Simulation summary

r²SCAN predicts that Ta_Ge in Ni2Ge (dinickel germanide) (P6_3/mmc) (dopant: Ta, 25%) has a lattice constant a of 4.049 Å, a lattice constant c of 5.018 Å, a mean distance from the doped site to its 11 nearest neighbours of 2.574 Å and a change in volume per atom of 3.255 %.

HSE06 predicts that Ba2Sr2Se3Te (Pmmm) (remark: doubtful: it includes the strain energy of another functional's geometry) has an energy of mixing from Ba4Se3Te and Sr4Se3Te in the Pmmm structure of 32.85 meV/atom.

HSE06 predicts that Ag_i⁰ in RbAgPtF6 (P312) (simulation box of 27 atoms) has a calculated widest gap near the Fermi level of 2.967 eV and a calculated gap between filled and empty levels of 0.000 eV.

HSE06 gives a neutral Zn-on-Au antisite (15-fold site) in CaAu6Zn6 (P6/mmm) (39-atom cell, from the pure elements) (remark: doubtful: it includes the strain energy of another functional's geometry) a defect formation energy of 0.0 eV.